compound & space group & case & theory & remark & electron band mass [m0] \\
\hline
wurtzite MgO & P63mc & - & WC & - & 0.34 \\
aluminium orthophosphate & I-4 & -2.25% biaxial strain in the (001) plane, other dimensions held & DFT (LDA) & - & 0.55 \\
Y$_{2}$GaBN$_{4}$ & Pm & - & DFT (LDA) & - & 0.99 \\
Li$_{2}$CdTa$_{2}$O$_{7}$ (lithium cadmium tantalum oxide) & I4/mmm & - & DFT (r2SCAN) & - & 0.70 \\
Ge3Si3N8 & R-3m & - & PBE+D3(BJ) & - & 0.37 \\
BaSc$_{2}$Si$_{2}$ (barium scandium silicide) & P4mm & - & DFT-PBE & doubtful & 2.43 \\
HfSi$_{5}$C$_{6}$ & P3m1 & - & DFT-PBE & - & 0.90 \\
SnGeO4 & P21/c & +1% biaxial strain in the (001) plane, other dimensions held & DFT-PBE & - & 0.16 \\
TaSbO$_{5}$ & Pm & +1.6% biaxial strain in the (100) plane, other dimensions held & DFT (LDA) & - & 0.47 \\
W2MoO9 & Cmmm & +1.12% shear strain between [001] and [100] & DFT-PBEsol & doubtful: the gap is so narrow that the bands may be inverted & 0.22 \\
MoW$_{3}$S$_{7}$Te & - & free-standing 2D crystal & DFT-PBE & - & 0.40 \\
AlIn$_{2}$P$_{2}$As & Imm2 & - & DFT-PBEsol & - & 0.08 \\
C$_{7}$Si & P3m1 & - & DFT-PBEsol & - & 0.63 \\
HfSiC$_{2}$ & P3m1 & - & DFT-PBE & - & 0.82 \\
InBi$_{3}$S$_{3}$Se$_{3}$ & R3m & -2% biaxial strain in the (001) plane & DFT (LDA) & doubtful & 0.16 \\
indium monoiodide & - & free-standing 2D crystal, +0.5% uniaxial strain in its plane, at right angles to a shortest lattice vector & DFT (LDA) & - & 0.20 \\